PBEsol run on cubic rocksalt (B1) AlN with 8.33% chromium substitution on the cation sublattice, stress-free, one quasi-random Al44Cr4N48 cell (remark: the same calculation in r2SCAN+rVV10 missed its lab check; an electronic state is unsure) finished: energy referenced to the wurtzite polymorph = 70.9 meV per formula unit
HSE06 on r2SCAN+rVV10 geometries run on zinc blende GaN with Zn on 33.3% of the cation sites and Ta on 16.7% of the cation sites, stress-free, one quasi-random Ga24Zn16Ta8N48 cell (remark: not checked against measurements) finished: energy referenced to the wurtzite polymorph = 42.4 meV per formula unit
LDA run on rock salt AlN with Ga on 66.7% of the cation sites, stress-free, one quasi-random Ga32Al16N48 cell (remark: the same calculation in r2SCAN+rVV10 missed its lab check) finished: energy referenced to the wurtzite polymorph = 688.7 meV per formula unit
HSE06 on r2SCAN+rVV10 geometries run on planar-constrained hexagonal h-Al0.75Sc0.25N with 4.17% of the cations replaced by In, stress-free, one quasi-random Al34Sc12In2N48 cell (remark: not checked against measurements) finished: energy referenced to the wurtzite polymorph = 140.1 meV per formula unit
HSE06 on r2SCAN+rVV10 geometries run on Ca-Hf codoped zincblende AlN with 4.17% and 4.17% of the cations replaced, respectively, stress-free, one quasi-random Al44Ca2Hf2N48 cell (remark: not checked against measurements) finished: energy referenced to the wurtzite polymorph = 77.0 meV per formula unit
r2SCAN+rVV10 run on nitrogen-deficient layered hexagonal Al0.67Sc0.33N (no buckling allowed) with Be at a cation fraction of 12.5% compensated by vacancies at 4.17% of the nitrogen positions, stress-free, one quasi-random Al26Sc16Be6N46 cell (remark: not checked against measurements) finished: energy referenced to the wurtzite polymorph = 104.7 meV per formula unit
HSE06 on r2SCAN+rVV10 geometries run on zinc blende Al0.67Sc0.33N with Si on 12.5% of the cation sites and compensating vacancies on 4.17% of the cation sites, stress-free, one quasi-random Al24Sc16Si6N48 cell (remark: not checked against measurements) finished: energy referenced to the wurtzite polymorph = 103.1 meV per formula unit
r²SCAN run on GaN with dual cation substitution by Zn (8.33%) and Si (8.33%) in the layered-hexagonal (h-BN-type) phase, layers held planar, stress-free, one quasi-random Ga40Zn4Si4N48 cell (remark: not checked against measurements) finished: energy referenced to the wurtzite polymorph = 468.3 meV per formula unit
HSE06 on r2SCAN+rVV10 geometries run on GaN with dual cation substitution by Mg (4.17%) and Hf (4.17%) in the layered-hexagonal (h-BN-type) phase, layers held planar, stress-free, one quasi-random Ga44Mg2Hf2N48 cell (remark: not checked against measurements) finished: energy referenced to the wurtzite polymorph = 418.0 meV per formula unit
HSE06 on r2SCAN+rVV10 geometries run on rocksalt-phase AlN, O on 12.5% of anion sites, compensating cation vacancies on 4.17% of cation sites, stress-free, Al46N42O6 cell (remark: the same calculation in r2SCAN+rVV10 missed its lab check) finished: energy referenced to the wurtzite polymorph = 257.9 meV per formula unit
r²SCAN run on zincblende GaN containing substitutional Mg (2.08 at.%, cation basis) and O (2.08 at.%, anion basis), stress-free, one quasi-random Ga47MgN47O cell (remark: not checked against measurements) finished: energy referenced to the wurtzite polymorph = 15.7 meV per formula unit
PBEsol run on sphalerite-type GaN in which compensating vacancies account for 4.17% of the cation positions and 4.17% of the N positions, stress-free, Ga46N46 cell (remark: not checked against measurements) finished: energy referenced to the wurtzite polymorph = 25.0 meV per formula unit
LDA run on Mg-Nb codoped zincblende GaN with 25% and 12.5% of the cations replaced, respectively, stress-free, one quasi-random Ga30Mg12Nb6N48 cell (remark: not checked against measurements) finished: energy referenced to the wurtzite polymorph = 55.6 meV per formula unit
r²SCAN run on planar-constrained hexagonal h-Al0.83Sc0.17N with 8.33% of the cations replaced by In, stress-free, one quasi-random Al36Sc8In4N48 cell (remark: not checked against measurements) finished: energy referenced to the wurtzite polymorph = 193.6 meV per formula unit
r2SCAN+rVV10 run on layered hexagonal (held flat) AlN with Mg on 12.5% of the cation sites and Sn on 12.5% of the cation sites, stress-free, one quasi-random Al36Mg6Sn6N48 cell (remark: not checked against measurements) finished: energy referenced to the wurtzite polymorph = 213.9 meV per formula unit
HSE06 on r2SCAN+rVV10 geometries run on layered hexagonal (held flat) AlN with Ca on 25% of the cation sites and Si on 25% of the cation sites, stress-free, one quasi-random Al24Ca12Si12N48 cell (remark: not checked against measurements) finished: energy referenced to the wurtzite polymorph = 315.9 meV per formula unit
r2SCAN+rVV10 run on zinc blende Al0.67Sc0.33N with Ge on 18.8% of the cation sites and compensating vacancies on 6.25% of the cation sites, stress-free, one quasi-random Al20Sc16Ge9N48 cell (remark: not checked against measurements) finished: energy referenced to the wurtzite polymorph = 97.3 meV per formula unit
HSE06 on r2SCAN+rVV10 geometries run on cubic zinc-blende AlN with 50% of the cations substituted by Sc, stress-free, one quasi-random Al24Sc24N48 cell (remark: not checked against measurements) finished: energy referenced to the wurtzite polymorph = 59.3 meV per formula unit
HSE06 on r2SCAN+rVV10 geometries run on cubic zinc-blende ZnO with 41.7% of the cations substituted by Mg, stress-free, one quasi-random Zn28Mg20O48 cell (remark: not checked against measurements) finished: energy referenced to the wurtzite polymorph = 36.5 meV per formula unit
PBEsol run on cubic zinc-blende Al0.75Sc0.25N with 8.33% of the cations substituted by Gd, stress-free, one quasi-random Al32Sc12Gd4N48 cell (remark: not checked against measurements) finished: energy referenced to the wurtzite polymorph = 107.7 meV per formula unit
r²SCAN run on zincblende AlN containing substitutional Mg (2.08 at.%, cation basis) and O (2.08 at.%, anion basis), stress-free, one quasi-random Al47MgN47O cell (remark: not checked against measurements) finished: energy referenced to the wurtzite polymorph = 50.1 meV per formula unit
LDA run on cubic rocksalt (B1) AlN with 4.17% dysprosium substitution on the cation sublattice, stress-free, one quasi-random Al46Dy2N48 cell (remark: the same calculation in r2SCAN+rVV10 missed its lab check) finished: energy referenced to the wurtzite polymorph = 232.0 meV per formula unit
r²SCAN run on planar-constrained hexagonal h-Ga0.75Sc0.25N with 12.5% of the cations replaced by La, stress-free, one quasi-random Ga30Sc12La6N48 cell (remark: not checked against measurements) finished: energy referenced to the wurtzite polymorph = 238.1 meV per formula unit
r2SCAN+rVV10 run on zinc blende ZnO with Ca on 8.33% of the cation sites, stress-free, one quasi-random Zn44Ca4O48 cell (remark: not checked against measurements) finished: energy referenced to the wurtzite polymorph = 23.8 meV per formula unit